DFT (LDA) predicts that orthorhombic Pd₅AuInSb (No. 38) (remark: doubtful: it includes the strain energy of another functional's geometry) has an energy of mixing from Pd6InSb and Au6InSb in the P-6m2 structure of -15.88 meV/atom.